Simulation summary

At the WC level, MgNi2O3 in P-3m1, no. 164 (biaxial ε_∥ = -3%, (0001) plane) shows a mean electron mass of 1.04 m_e.

According to r2SCAN meta-GGA, ordered Hf0.25Zr0.75O2 in P-4m2, no. 115 (biaxial ε_∥ = +2.25%, (100) plane) has a theoretical smallest direct gap of 4.616 eV.

At the r2SCAN+D3(BJ) level, hafnium germanate in Cmmm, no. 65 shows a bulk modulus of 242 GPa. In experiments on HfGeO4 (I41/a), the bulk modulus is 242 GPa.

At the LAK level, ScPb2PS6 in Fm-3m, no. 225 (under an applied pressure of 4 GPa) shows a density of states within about 0.2 eV of the Fermi level of 0.304 states/eV per atom.

At the r2SCAN+SOC level, ThSbSe in P4/nmm, no. 129 shows a volume of 26.9 Å³/atom.

At the DFT (PBE) level, Y3Si6N11 in P4bm (at 3 GPa) shows a hole mass (harmonic mean over directions) of 1.552 m_e.

At the HSE06@PBE level, MgCdSnGeO6 in R3, no. 146 (ε_[1-100] = +1%, uniaxial) shows a theoretical band gap of 3.15 eV.

At the rigid-ion Morse (force field) level, SrAl2SnO6 in P4/mmm, no. 123 shows a bulk modulus of 196 GPa.

According to DFT (PBE), Ta5NbN6 in Imm2 (+1.6% biaxial strain in the (001) plane, other dimensions held) has a density of states within about 0.4 eV of the Fermi level of 0.127 states/eV per atom, an energy relative to the unstrained cell of 12.95 meV/atom and a mean in-plane stress, positive in tension of 11.02 GPa.

According to r2SCAN meta-GGA, HgAgO in F-43m has a volume of 16.6 Å³/atom.

At the DFT (PBEsol) level, TiVN2 in Pmm2, no. 25 (biaxial ε_∥ = -1%, (010) plane) shows a volume of 8.9 Å³/atom.

At the DFT (PBE) level, ordered Mg0.75Zn0.25O in P4/mmm, no. 123 (ε_[001] = -1.2%, uniaxial) shows a volume of 9.7 Å³/atom.

According to DFT (PBE), Sn in Cmmm (remark: doubtful) has a density of states within about 0.2 eV of the Fermi level of 0.595 states/eV per atom.

At the PBE+D3(BJ) level, ScSbSTe2 in R3m, no. 160 (remark: doubtful) shows a mean electronic relative permittivity of 18.21 and a long-wavelength refractive index (mean over directions) of 4.267.

According to PET-OMat-S (machine-learned potential), Zn4SnSiO8 in I-4, no. 82 has a volume of 12.9 Å³/atom.

At the WC level, GeZrSi2O8 in I-4m2, no. 119 shows a hole mass (harmonic mean over directions) of 1.940 m_e.